First-principles data

compound & symmetry & functional & result \\
\hline
Ga3 La2 & Cmcm & r²SCAN & resistivity times mean free path along worst axis 53.2 ×10⁻¹⁶ Ω m² \\
Cr1 Ir2 Rh9 & P4/mmm & r²SCAN & resistivity times mean free path along worst axis 7.14 ×10⁻¹⁶ Ω m²; spin polarisation of current 34 % \\
Mg2 Ni1 Pt1 Zn2 Zr2 & P-4m2 & r²SCAN & resistivity times mean free path along worst axis 20.5 ×10⁻¹⁶ Ω m² \\
Al1 La2 Ni2 & P4/mbm & r²SCAN & resistivity times mean free path along worst axis 18.4 ×10⁻¹⁶ Ω m² \\
Co2 Ga1 Zn1 & P4/mmm & r²SCAN & resistivity times mean free path along worst axis 13.0 ×10⁻¹⁶ Ω m² \\
Au4 In1 Zn2 & Cmcm & r²SCAN & resistivity times mean free path along worst axis 18.8 ×10⁻¹⁶ Ω m² \\
Cr1 Ga2 Rh3 & P-3m1 & r²SCAN & resistivity times mean free path along worst axis 34.6 ×10⁻¹⁶ Ω m² \\
Au5 Ca2 Si2 & P4/mmm & r²SCAN & resistivity times mean free path along worst axis 17.4 ×10⁻¹⁶ Ω m² \\